Computed values

When rhombohedral Ca2IrB (R3m) is calculated with mBEEF (remark: doubtful), the average v_F is 3.914 10⁵ m/s.

We ran hybrid DFT (HSE06) on RuPdGa2 (P4/mmm) (remark: doubtful) and found that its average v_F is 7.625 10⁵ m/s.

We ran hybrid DFT (HSE06) on tetragonal WRuNi2 (P4/mmm) (remark: doubtful) and found that its average v_F is 3.207 10⁵ m/s.

When hexagonal IrCuAl2 (P-6m2) (same cell size and shape as NiCuAl2) is calculated with SOGGA11 (remark: doubtful), the average v_F is 5.040 10⁵ m/s.

We ran DFT (r2SCAN) on CuAg (P4/nmm) (remark: doubtful) and found that its average v_F is 11.18 10⁵ m/s.

We ran WC on Ti3Sn (Pm-3m) (+1% uniaxial strain along [111], other dimensions held) (remark: doubtful) and found that its average v_F is 1.821 10⁵ m/s.

We ran hybrid DFT (HSE06) on orthorhombic ZrZnSb2 (Amm2) (same cell size and shape as ZrAlSb2) (remark: doubtful) and found that its average v_F is 5.844 10⁵ m/s.

We ran DFT (r2SCAN) on hexagonal TiPtGe (P-6m2) (remark: doubtful) and found that its average v_F is 2.725 10⁵ m/s.

We ran SCAN+rVV10 on tetragonal SrAgLaIn (P4mm) (remark: doubtful) and found that its average v_F is 3.360 10⁵ m/s.

We ran DFT (LDA) on FeSi (Pm-3m) (remark: doubtful) and found that its average v_F is 1.751 10⁵ m/s.

When orthorhombic W2IrRh (Cmmm) is calculated with DFT-PBEsol (remark: doubtful), the average v_F is 6.775 10⁵ m/s.

When tetragonal ordered In0.5Al0.5Sb (P4/mmm) is calculated with optB88-vdW (remark: doubtful), the average v_F is 7.999 10⁵ m/s.

We ran vdW-DF-cx on orthorhombic Ag3Al (Cmmm) (same cell size and shape as Zn3Al) (remark: doubtful) and found that its average v_F is 9.822 10⁵ m/s.

When tetragonal Hf2VAu (P4/mmm) is calculated with DFT (r2SCAN), the average v_F is 3.459 10⁵ m/s, the direction-averaged ω_p is 4.635 eV, the free-carrier plasma energy in the ab plane is 5.017 eV, the intraband plasma energy for polarisation parallel to the c axis is 3.758 eV, the orientationally averaged ρλ figure of merit is 9.318 10⁻¹⁶ Ω m² and the basal-plane ρλ is 8.125 10⁻¹⁶ Ω m².

When B2 MnPd (Pm-3m) ((110) biaxial strain, ε = -1%) is calculated with r²SCAN+rVV10 (remark: not the ground state; doubtful), the average v_F is 5.621 10⁵ m/s.

When tetragonal Nb2MoZn (P4/mmm) (-0.75% [110] uniaxial strain) is calculated with rSCAN (remark: doubtful), the average v_F is 4.180 10⁵ m/s.

When PtAg3 (Pm-3m) is calculated with DFT (r2SCAN), the average v_F is 9.449 10⁵ m/s, the direction-averaged ω_p is 7.126 eV and the orientationally averaged ρλ figure of merit is 10.61 10⁻¹⁶ Ω m².

When tetragonal Pd2AgSn (P4/mmm) is calculated with hybrid DFT (HSE06) (remark: doubtful), the average v_F is 8.310 10⁵ m/s.

When cubic AuSn2 (Fm-3m) is calculated with DFT (r2SCAN) (remark: doubtful), the average v_F is 10.08 10⁵ m/s.

We ran TPSS on Pd2InAl (Fm-3m) (remark: doubtful) and found that its average v_F is 10.84 10⁵ m/s.

We ran hybrid DFT (HSE06) on cubic MoGe (Pm-3m) (same cell size and shape as MoSi) (remark: doubtful) and found that its average v_F is 5.357 10⁵ m/s.

When orthorhombic ordered In0.5Al0.5 (Cmcm) is calculated with DFT (r2SCAN), the average v_F is 12.25 10⁵ m/s.

When tetragonal SrHfAu2 (P4/mmm) (same cell size and shape as SrHfPd2) is calculated with HISS (remark: doubtful), the average v_F is 5.644 10⁵ m/s.

We ran WC on tetragonal La2YGa (P4/mmm) (same cell size and shape as La2YSn) and found that its average v_F is 2.686 10⁵ m/s.

When trigonal CV2 (P-3m1) is calculated with hybrid DFT (HSE06) (remark: doubtful), the average v_F is 2.804 10⁵ m/s.

When tetragonal TiSi (P4/mmm) (same cell size and shape as TiAl) is calculated with optB88-vdW (remark: doubtful), the average v_F is 4.115 10⁵ m/s.

We ran OFR2 on Ni2PdIn (P4/mmm) (on the lattice of Ni2AuIn) (remark: doubtful) and found that its average v_F is 2.555 10⁵ m/s.

We ran DFT (r2SCAN) on hcp Co (P63/mmc) (remark: doubtful) and found that its average v_F is 3.616 10⁵ m/s.

When CaZn2La (Fm-3m) is calculated with DFT (r2SCAN) (remark: doubtful), the average v_F is 4.667 10⁵ m/s.

When tetragonal Zr2TiAu (P4/mmm) ((100) biaxial strain, ε = +0.8%) is calculated with hybrid DFT (HSE06) (remark: doubtful), the average v_F is 2.978 10⁵ m/s.

We ran hybrid DFT (HSE06) on hexagonal LaAlSi (P-6m2) (remark: doubtful) and found that its average v_F is 4.399 10⁵ m/s.

When cubic AuCu (Pm-3m) is calculated with hybrid DFT (HSE06) (remark: doubtful), the average v_F is 15.56 10⁵ m/s.